DFT results

- Heusler Cu₂TiIn [Fm3̄m, #225], (110)-oriented surface, terminated by Cu₂TiIn over Cu₂TiIn: r2SCAN out-of-plane displacement of outer copper atoms (positive away from the slab centre) -0.04 Å, out-of-plane displacement of outer titanium atoms (positive away from the slab centre) -0.11 Å, out-of-plane displacement of outer indium atoms (positive away from the slab centre) 0.24 Å
- Sr3Al2N4 [Pnna], (101) surface, ending in Sr over Sr and N: r2SCAN out-of-plane displacement of outer strontium atoms (positive away from the slab centre) -0.23 Å
- barium calcium chromium oxide BaCaCr₂O₈ [P3̄m1, #164], (0001)-oriented surface, terminated by half a layer of Ba over O: r2SCAN out-of-plane displacement of outer barium atoms (positive away from the slab centre) -0.33 Å
- Au-In-Ga compound Au₂InGa₂ [P6₃/mmc, #194], (0001)-oriented surface, terminated by Ga over Au: r2SCAN out-of-plane displacement of outer gallium atoms (positive away from the slab centre) -0.27 Å
- Ag2 Ba1 Mg1 O8 V2 [P3̄, #147], (0001)-oriented surface, terminated by half a layer of Ba over O: r2SCAN out-of-plane displacement of outer barium atoms (positive away from the slab centre) -0.27 Å
- C₆H₆CuN₅ [Pmmn, #59], (010)-oriented surface, terminated by 2 H (out of NH₂) over C, H, C, N (out of NH₂), CuC₂N₃, NH₂, C, C, H, H, C, C and NH₂: r2SCAN+rVV10 out-of-plane displacement of outer hydrogen atoms (positive away from the slab centre) -0.22 Å
- BaInGa [C2/m], (20-1) surface, ending in Ba over Ga: r2SCAN out-of-plane displacement of outer barium atoms (positive away from the slab centre) 0.17 Å
- Ir1 S1 Sb1 [Pca2₁, #29], (010)-oriented surface, terminated by S over Ir: r2SCAN out-of-plane displacement of outer sulfur atoms (positive away from the slab centre) -0.09 Å
- sodium niobium sulfide NaNbS₂ [P6₃/mmc, #194], (0001)-oriented surface, terminated by half a layer of Na over S: r2SCAN (remark: The ionisation energy lies outside the usual range, so it may be wrong) out-of-plane displacement of outer sodium atoms (positive away from the slab centre) -0.21 Å
- barium hafnium sulfide Ba₅Hf₄S₁₃ [I4/mmm, #139], (100)-oriented surface, terminated by Ba₅Hf₄S₁₃ over Ba₅Hf₄S₁₃: r2SCAN+rVV10 out-of-plane displacement of outer barium atoms (positive away from the slab centre) -0.43 Å, out-of-plane displacement of outer hafnium atoms (positive away from the slab centre) -0.13 Å
- CaV4O9 [P4/n], (001) surface, ending in Ca over 4 O and 4 V: r2SCAN+U out-of-plane displacement of outer calcium atoms (positive away from the slab centre) -0.45 Å
- scandium cobalt silicide ScCo₃Si₂ [P6/mmm, #191], (0001)-oriented surface, terminated by half a layer of ScSi₂ over 3 Co: r2SCAN out-of-plane displacement of outer scandium atoms (positive away from the slab centre) -0.51 Å, out-of-plane displacement of outer silicon atoms (positive away from the slab centre) -0.07 Å
- Hf-Au compound HfAu [P4/nmm, #129], (001)-oriented surface, terminated by Au over Hf: r2SCAN out-of-plane displacement of outer gold atoms (positive away from the slab centre) 0.01 Å
- Bi1 I1 O3 Te1 [P2₁/c, #14], (210)-oriented surface, terminated by TeO (out of BiTeO₂) over half a layer of O, Te, half a layer of I, O, half a layer of O, half a layer of I, half a layer of O, BiO (out of BiTeO₂) and Bi: r2SCAN+rVV10 out-of-plane displacement of outer tellurium atoms (positive away from the slab centre) -0.22 Å, out-of-plane displacement of outer oxygen atoms (positive away from the slab centre) -0.68 Å
- NaMgAs [P4/nmm], (101) surface, ending in Na over Mg: r2SCAN out-of-plane displacement of outer sodium atoms (positive away from the slab centre) -0.35 Å
- monoclinic VO₂ [P2₁/c, #14], (111̄)-oriented surface, terminated by O over V₂O₂: r2SCAN out-of-plane displacement of outer oxygen atoms (positive away from the slab centre) 0.12 Å
- Y-Ag-Au-Al compound Y₂AgAu₃Al₄ [P4̄m2, #115], (112)-oriented surface, terminated by AuAl over Y₂AgAuAl₂: r2SCAN out-of-plane displacement of outer aluminum atoms (positive away from the slab centre) 0.01 Å, out-of-plane displacement of outer gold atoms (positive away from the slab centre) -0.33 Å
- calcite-type AlBO₃, (101̄4)-oriented surface, terminated by O over AlBO: r2SCAN out-of-plane displacement of outer oxygen atoms (positive away from the slab centre) -0.01 Å
- GdAu [Cmcm], (001) surface, ending in GdAu over GdAu: r2SCAN out-of-plane displacement of outer gadolinium atoms (positive away from the slab centre) -0.07 Å, out-of-plane displacement of outer gold atoms (positive away from the slab centre) -0.09 Å
- Mg-Pd-Ga compound Mg₃Pd₄Ga [I4/mmm, #139], (114)-oriented surface, terminated by Mg₃Pd₄Ga over Mg₃Pd₄Ga: r2SCAN out-of-plane displacement of outer palladium atoms (positive away from the slab centre) -0.17 Å, out-of-plane displacement of outer gallium atoms (positive away from the slab centre) -0.05 Å
- ZrFe4Si2 [Pnnm], (010) surface, ending in half a plane of Zr over Fe: r2SCAN out-of-plane displacement of outer zirconium atoms (positive away from the slab centre) -0.32 Å
- Ba-Pt-Ga compound BaPt₂Ga₂ [P2₁/c, #14], (001)-oriented surface, terminated by half a layer of Ba over Pt: r2SCAN out-of-plane displacement of outer barium atoms (positive away from the slab centre) -0.21 Å
- As1 Cr1 S4 [C2/m, #12], (313̄)-oriented surface, terminated by S (out of As1 Cr1 S4) over CrAsS3 (out of As1 Cr1 S4) and As1 Cr1 S4: r2SCAN+rVV10 out-of-plane displacement of outer sulfur atoms (positive away from the slab centre) -0.95 Å
- niobium copper silicide Nb₄CuSi [P4/mcc, #124], (001)-oriented surface, terminated by half a layer of CuSi over 4 Nb: r2SCAN out-of-plane displacement of outer copper atoms (positive away from the slab centre) 0.02 Å, out-of-plane displacement of outer silicon atoms (positive away from the slab centre) -0.13 Å